{"compound": "tetragonal scheelite lutetium niobate", "method": "MS1", "remark": "doubtful: it includes the strain energy of another functional's geometry", "ΔH_f [eV per atom]": -3.28}
{"compound": "Ag₃CaGa₃", "space_group": "P2₁/m", "method": "PET-OMAD-S (machine-learned potential)", "ΔH_f [eV per atom]": -0.25}
{"compound": "As₂OTi₆", "space_group": "C2/m", "method": "PBEsol", "ΔH_f [eV per atom]": -1.23}
{"compound": "CoNiTe₄", "space_group": "C2/m", "method": "PBEsol", "remark": "doubtful", "ΔH_f [eV per atom]": -0.26}